Computed values

When the (111) surface of Ba2NiWO6 (space group Fm-3m) is calculated with r²SCAN+U, the E_vac − E_VBM is 4.62 eV.

When the spinel Al₂CdO₄ (100) surface is calculated with r²SCAN, the E_vac − E_VBM is 5.69 eV.

When the (101) surface of LiBaSb (space group Pnma) is calculated with r²SCAN, the E_vac − E_VBM is 2.74 eV.

We ran r²SCAN on the NbAgCs₂S₄ (001) surface (space group Fddd) and found that its E_vac − E_VBM is 4.70 eV.

We ran r²SCAN+rVV10 on the SnGaCa₂N (012) surface (space group P2₁/m) and found that its E_vac − E_VBM is 3.52 eV.

We ran r²SCAN+rVV10 on the ZnBaP₂O₇ (010) surface (space group P1̄) and found that its E_vac − E_VBM is 6.83 eV.

We ran r²SCAN on the Sr₃Ge₂O₇ (001) surface (space group I4/mmm) and found that its E_vac − E_VBM is 3.79 eV.

We ran r²SCAN on the Zn₂₆MgO₂₇ (110) surface (space group F4̄3m) and found that its E_vac − E_VBM is 6.10 eV.

When the RuY₆O₁₂ (0001) surface (space group R3̄) is calculated with r²SCAN, the E_vac − E_VBM is 5.67 eV.

We ran r²SCAN+rVV10 on the Zn₄Y₈Ba₅O₂₁ (110) surface (space group I4/m) and found that its E_vac − E_VBM is 4.09 eV.

We ran r²SCAN on the ReCaN₃ (110) surface (space group C2/c) and found that its E_vac − E_VBM is 5.39 eV.

We ran GGA-PBEsol on the RhYO₃ (121) surface (space group Pnma) and found that its E_vac − E_VBM is 4.93 eV.

When the M-fergusonite TaDyO₄ (010) surface is calculated with r²SCAN (remark: 4f levels left out), the E_vac − E_VBM is 7.89 eV.

We ran r²SCAN on the antifluorite Mg₂C (111) surface and found that its E_vac − E_VBM is 3.01 eV.

We ran r²SCAN+rVV10 on the vacancy-ordered double perovskite PdRb₂Br₆ (111) surface (space group Fm3̄m) and found that its E_vac − E_VBM is 6.35 eV.

When the (130) surface of Mg3V2O8 (space group Cmce) is calculated with r²SCAN+rVV10, the E_vac − E_VBM is 7.67 eV.